Ag1 Ga2 P1 Se2 (space group I$\bar{4}$m2) by DFT (r2SCAN) => electron effective mass 0.10 m0
Au1 B1 O2 (space group C2/c) by MGGAC => electron effective mass 0.77 m0